Within r²SCAN+D4, the (0001) surface of BiSe in P-3m1 is found to have a work function Φ of 4.92 eV. Within r2SCAN, the (0001) surface of ZrMo3N6 in P63/mcm is found to have a work function Φ of 7.27 eV. The (110) face of RhPdZnIn in F4̄3m was studied in r²SCAN+rVV10, where its work function Φ equals 4.76 eV. Within r²SCAN+rVV10, the (113̄) face of CsLa₃SnTe₃ in P2/m is found to have a work function Φ of 3.40 eV. Within r2SCAN, the (110) surface of La3Tm2Ru2 in C2/c is found to have a work function Φ of 2.60 eV. The (107) surface of Pd2Al5 in I4/mmm was studied in PBEsol, where its work function Φ equals 4.50 eV. The (110) face of ThRu₂Si₂ in Fddd was studied in r2SCAN, where its work function Φ equals 3.98 eV. The (131) face of Mn₂Co₃Ni in Cmmm was studied in r2SCAN, where its work function Φ equals 4.61 eV.